{"formula": "the reaction Ru(cyclo[CH2CHCHCHCHCH])(CO)3* → Ru(CO)3* + cyclo[CH2CHCHCHCHCH]* on Al-terminated RuAl(100)", "xc": "rev-vdW-DF2", "remark": "this method missed its lab check", "intrinsic activation energy of the surface step, from the adsorbed reactant [eV]": 0.07}
{"formula": "the gas-phase ligand exchange MoOCl4 + Al(CH3)3 → MoO(CH3)Cl3 + Al(CH3)2Cl", "xc": "ωB97M-V//ωB97X-D3(BJ)", "remark": "not checked against measurements", "ΔH_TS (298 K, singlet, step 1 of 2, vs. separated reactants) [kJ mol⁻¹]": -41.6}
{"formula": "OH-terminated α-cristobalite SiO2(101) with 4.9 single Si-OH groups per nm²", "case": "band of the Hf-O stretch of OH bonded to Hf (mixed with the Hf-O stretch of O bonded to two Hf; skeletal bend at Hf bonded to five O; one mode per cell) at the reacting site after the step Hf-O-H* + HfCl4 → Hf-O-HfCl3* + HCl (earlier: HfCl4 binds at O-H and loses Cl as HCl, then H2O replaces the grafted group's Cl with OH, releasing HCl (three times)), 1.6 nm² cell", "xc": "DFT (PBEsol)", "remark": "the product may have lower forms", "average bond length for the stretching mode [angstrom]": 1.961}
{"formula": "the gas-phase dissociative ionization e⁻ + RuCl2(CO)2 → RuCl2(CO) + CO⁺ + 2 e⁻", "xc": "CCSD(T)//ωB97X-D3(BJ)", "remark": "not checked against measurements", "thermodynamic threshold (T = 0 K) [eV]": 15.60}
{"formula": "buckled-dimer p(2×2) phase of the clean Si0.5Ge0.5 (100) face", "case": "reaction PH2(tBu) → PH2* + tBu* (PH2(tBu) = (tert-butyl)phosphine), 1.22 nm² cell, gas at 10 Pa", "xc": "transition-state theory on optB88-vdW//r2SCAN+rVV10", "remark": "r2SCAN+rVV10 missed its lab check on sticking probabilities; a by-product's leaving isn't counted; a lower path may exist; one random arrangement of the alloy; with estimated vibrations", "log10 of the net turnover frequency in s⁻¹ at 150 °C, neglecting competing reactions": -16.4, "log10 of the net turnover frequency in s⁻¹ at 250 °C, neglecting competing reactions": -10.9, "log10 of the net turnover frequency in s⁻¹ at 350 °C, neglecting competing reactions": -8.0, "log10 of the net turnover frequency in s⁻¹ at 450 °C, neglecting competing reactions": -6.9}
{"formula": "Ni_5/ML-WSe2 (ML = monolayer)", "case": "lowest form found, unreacted with the surface", "xc": "DFT (PBEsol)", "remark": "the same calculation in r2SCAN+rVV10 missed its lab check; rests on an intact structure that is metastable against reacting with the surface", "energy gain per atom on clustering of isolated adatoms (positive if clustering is favourable) [eV]": 0.12, "reaction energy for cluster(N) → cluster(N−1) + isolated adatom, all adsorbed [eV]": 0.16, "E_form per atom (vs. bulk metal) [eV]": 1.95, "cluster binding energy per atom with respect to atoms in vacuum (> 0 if bound) [eV]": 3.51, "dissociation energy into adsorbed 3-atom and 2-atom clusters [eV]": 0.39}
{"formula": "gas-phase reaction Ti(CH3)2Cp2 → Ti(CH3)2Cp + Cp", "xc": "a collision-limit estimate on PBE0-D3(BJ) with Lindemann falloff", "remark": "not checked against measurements", "common logarithm of an upper bound to k in s⁻¹ at 300 °C, N2 bath gas at 100 Pa": -5.4}
{"formula": "InGaZnO4 (amorphous, low density, 5.24 g/cm³)", "case": "O atom (bonded to 2 In and 1 Ga; 3.17 Å from the defect) at an O vacancy (charge 0; the missing O was bonded to 1 In, 1 Ga and 1 Zn; nearest metals Zn at 1.7 Å, In at 1.7 Å, Ga at 2.8 Å, In at 3.1 Å and Ga at 3.3 Å)", "xc": "DFT (r2SCAN)", "remark": "not checked against measurements; a learned potential made the glass; with the core hole its sign may differ", "O 1s binding energy shift without final-state effects, relative to the O average in the defect-free film [eV]": 0.47, "initial-state ΔBE(O 1s) vs. the same atom without the defect [eV]": 0.11}